DFT results

scheelite-type HfSiO₄ by r²SCAN → average on-site force constant of Hf 370 N/m, average on-site force constant of Si 634 N/m, average on-site force constant of O 316 N/m